Simulation summary

Q: What does ωB97M(2)//PBE0-D3(BJ) give for the gas-phase reaction PH2(tBu) + NH3 → PH(tBu)(NH2) + H2 (remark: not checked against measurements; the barrier from the reactants' complex may be much higher)?
A: The single-step enthalpy barrier at 298 K from separated reactants is 253.6 kJ mol⁻¹.

Q: What does ωB97M-V//ωB97X-D3(BJ) give for gaseous WOBr4 (name: tetrabromooxotungsten)?
A: The bromine 4p content of the orbital vacated by vertical electron removal is 100 % and the RMS radius of the vertically ionized orbital is 2.5 Å.

Task: estimate the r2SCAN with HSE06 band edges result for iron incorporated on the germanium sublattice in quartz-type GeO2 (each chemical potential set to the energy per atom of the pure element) (remark: not checked against measurements).
Answer: formation energy (E_F = E_g/2) 2.26 eV and most stable charge state with the Fermi level at midgap 0.00 e

Q: What does RPBE at r2SCAN's lattice give for the hydrogen-fluorine pair (H_i–F_O) in θ-Al2O3 in C2/m (charge 0, at a 3-fold site of O, C1 symmetry, local vibrational mode: the 2nd highest of 3)?
A: The harmonic frequency is 1686 cm^-1.

Task: estimate the ωB97M-V//ωB97X-D3(BJ) result for the gas-phase ion-pair formation e⁻ + SiCl2(OMe2) → SiCl2⁻ + Me2O⁺ + e⁻ (remark: not checked against measurements).
Answer: minimum energy thermochemically required for the reaction at 0 K 9.32 eV

Q: What does CCSD(T)//ωB97X-D3(BJ) give for gaseous Ir(CO)2 (name: dicarbonyliridium) (remark: not checked against measurements; includes a large, rough spin-orbit shift)?
A: The vertical EA is 1.41 eV.

Q: What does r2SCAN+rVV10 give for a free-standing (011) film of 16 cation layers cut from polar orthorhombic (Pca21) HfO2 (polar axis c, bare, faces named by its polarization as cut) (remark: not checked against measurements; the film left that phase as it relaxed, and what it became depends on the search; the phase may yet survive in DFT; a lower form may have been missed)?
A: The layer-resolved ECoN, cation layer 13 from the positive (P+) polar surface is 6.4, the layer-resolved ECoN, cation layer 14 from the positive (P+) polar surface is 6.3, the layer-resolved ECoN, cation layer 15 from the positive (P+) polar surface is 6.5 and the layer-resolved ECoN, cation layer 16 from the positive (P+) polar surface is 5.7.

Task: estimate the B3LYP-D4/C-PCM result for the first transition state in the aqueous cleavage of the Si-O bond of Si(CH3)3-OSiH3 (a cluster model of a low-k organosilicate) by NH2OH (by its O) (3 further explicit waters, etchant at 1 mol/L, associative path; at this point: Si-O forms).
Answer: distance between the central Si and the leaving O 1.778 Å, imag. freq. (abs. value) 72 cm^-1, internuclear distance of the nascent Si–O bond 2.425 Å and bond angle between the attacking and departing groups 177 deg

Q: What does HSE06 hybrid DFT give for germanium incorporated on the zirconium sublattice in m-O2Zr (charge +1, spin 1/2, about C1 symmetry, nucleus: Ge with 6 O at 1.85 to 2.18 Å, part of the defect, 2.88 Å from the atom with the most spin) (remark: the isotropic part lacks core polarization)?
A: The germanium-73 hyperfine tensor eigenvalue closest to zero is -0.28 MHz, the ⁷³Ge principal hyperfine coupling constant of intermediate magnitude is -0.41 MHz and the germanium-73 hyperfine interaction along the principal axis of strongest coupling is -0.62 MHz.

Task: estimate the DFT (PBEsol) result for Hf0.5Zr0.5O2 in the orthorhombic Pbcn structure with 25% Ti substitution on the cation sublattice (zero pressure, one Hf12Zr12Ti8O64 SQS) (remark: not checked against measurements).
Answer: shortest edge length of the pseudo-cubic unit cell 4.854 Å, intermediate axis length of the pseudocubic unit cell 5.111 Å and pseudocubic long-axis length 5.642 Å

Q: What does r2SCAN+rVV10 give for antipolar orthorhombic (Pbca) HfO2 with W on 6.25% of the cation sites and compensating vacancies on 3.12% of the cation sites (stress-free, one quasi-random Hf29W2O64 cell)?
A: The volume/cation is 32.62 Å^3.

Task: estimate the LAK on r2SCAN geometries result for Ge (Fd-3m) doped with 0.781 at.% substitutional In (3.4×10²⁰ cm⁻³) (regularly spaced neutral dopants, constrained to the pristine r2SCAN cell, no SO coupling, CBM assigned to the L point) (remark: not checked against measurements).
Answer: Γ-valley offset from the conduction band edge in the undoped material 0.032 eV, doping shift ΔE_Γ − ΔE_c of the CB valley at Γ relative to the band edge -0.003 eV, position of the conduction band's Δ minimum (k = 0.81 ΓX) with respect to E_c before doping 0.300 eV and Δ-valley shift with respect to the CB edge due to doping (valley at 0.81 of Γ→X) -0.001 eV

Task: estimate the ωB97M-V/SMD//B3LYP-D4 result for the intermediate in the aqueous cleavage of the Si-H bond of Si(OH)-H on an edge of a ten-atom cage cut from silicon and capped with H, as on a (100) face (a cluster model of silicon) by HF2⁻ (3 further explicit waters, etchant at 1 mol/L, associative path; at this point: adduct).
Answer: Si-H WBO (bond to leaving group) 0.90, partial charge on the central Si from IAO population analysis 0.77 e, IAO partial charge of the leaving hydrogen atom -0.15 e and Wiberg bond index of the newly formed Si–F bond 0.38

Q: What does r2SCAN meta-GGA give for an O atom (bonded to 2 In and 1 Ga at 1.84 to 2.26 Å) in amorphous 2:2:1 indium-gallium-zinc oxide (pristine structure from quench run 3) (remark: such values missed their lab check; a learned potential made the glass)?
A: The electric quadrupole coupling constant C_Q of the O-17 nucleus is 4.61 MHz and the asymmetry parameter of the nuclear quadrupole interaction is 0.39.

Task: estimate the B3LYP-D4/C-PCM result for the ZrO2 cluster model ZrF3-OZr(OH)3 in the intermediate state of its Zr–O bond-breaking reaction with F⁻ in water (3 further explicit waters, etchant at 1 mol/L, a path on which the metal first binds the new group; at this point: with the bond whole and a new group other than water on the metal).
Answer: distance between the central Zr and the leaving O 2.189 Å

Q: What does r2SCAN+rVV10 give for the band of the rock of NH2 bonded to Si (the higher in wavenumber of 2 such; one mode per cell) on amorphous Si3N4 with 4.3 NH2 and 4.3 NH per nm² (1.2 nm² cell) (remark: such values missed their lab check in r2SCAN+rVV10; one small patch, and a learned potential made the glass)?
A: The harmonic vibrational frequency is 946 cm^-1 and the harmonic wavenumber after deuteration (H → D) is 730 cm^-1.